{"compound": "K2SrP4O12", "space_group": "I-4", "system": "K vacancy", "method": "DFT-HSE06", "remark": "further charges may be stable", "(-/0) thermodynamic transition level above the valence band edge [eV]": 0.81, "(-/0) thermodynamic transition level below the conduction band edge [eV]": 6.84}
{"compound": "CsTmZnTe3", "space_group": "Cmcm", "system": "Mg on Tm's site", "method": "r2SCAN+rVV10 with HSE06 band edges", "remark": "further charges may be stable", "number of unpaired spins in the 0 charge state (4f electrons not counted)": 1, "number of unpaired spins in the -1 charge state (4f electrons not counted)": 0.00}
{"compound": "LuBiO3", "space_group": "No. 15", "system": "Sn_Bi center", "method": "r2SCAN with HSE06 band edges", "luminescence band width at 300 K for capture of an electron by the defect with charge 0 [eV]": 0.67}
{"compound": "AmSe2I2", "space_group": "No. 2", "method": "r2SCAN+rVV10", "monolayer WF [eV]": 5.95, "net moment μ_net of the free-standing layer [μB per formula unit]": 5, "monolayer thickness excluding van der Waals radii [angstrom]": 4.44, "basal spacing of the crystal [angstrom]": 6.98, "shortest interatomic distance between layers [angstrom]": 3.67}
{"compound": "Ge5Si11", "space_group": "P1", "system": "P on Ge's site, site 1a at 0.0 0.87 0.37, in the growth that favours it most", "method": "r2SCAN with HSE06 band edges", "remark": "further charges may be stable", "formation energy E_f of the defect with charge +1 for a Fermi level at the top of the valence band [eV]": -0.10, "formation energy E_f of the defect with charge 0 for a Fermi level at the top of the valence band [eV]": 0.96}
{"compound": "PbTe2", "space_group": "No. 205", "system": "(1 1 0) surface plane, outermost layer half a plane of Pb2Te2, subsurface Te, from the bulk band edges", "method": "r2SCAN+rVV10", "ionisation energy [eV]": 4.10}
{"compound": "MgCdTe2", "space_group": "I-42d", "system": "V on Mg's site", "method": "r2SCAN+rVV10 with HSE06 band edges", "zero-phonon transition energy for electron capture by the q = +1 defect [eV]": 1.32, "reorganisation energy λ for electron capture by a centre of charge +1 [eV]": 0.30, "average vibrational quantum for electron capture by a centre of charge +1 [meV]": 18, "lower bound on the electron–phonon coupling strength (Huang–Rhys S) for electron capture at defect charge +1": 17.0, "classical electron capture barrier ΔEb (initial charge +1) [eV]": 0.86, "Eem (radiative e⁻ capture, initial charge +1) [eV]": 1.02}
{"compound": "NdPt2", "space_group": "Fd-3m", "system": "(111) surface, ending in Pt over Nd", "method": "DFT-r2SCAN", "workfunction [eV]": 3.90}
{"compound": "monoclinic sodium metathioantimonite", "system": "(1 1 0) surface plane, outermost layer Na, subsurface S, from the bulk band edges", "method": "DFT-HSE06", "CBM depth below vacuum [eV]": 2.82}
{"compound": "Ag2CdSnSe2S2", "space_group": "No. 42", "system": "F_S center", "method": "DFT-HSE06", "(0/+) thermodynamic transition level above the valence band edge [eV]": 0.89, "(0/+) thermodynamic transition level below the conduction band edge [eV]": 0.01}
{"compound": "BiInSe2", "space_group": "R3m", "system": "(01-12) surface, ending in half a plane of In over Se, from the bulk band edges", "method": "r2SCAN+rVV10", "CBM depth below vacuum [eV]": 3.82}
{"compound": "BaZnPF", "space_group": "No. 129", "system": "(1 0 1) surface plane, outermost layer P, subsurface ZnF, from the bulk band edges", "method": "DFT-HSE06", "CBM depth below vacuum [eV]": 3.33}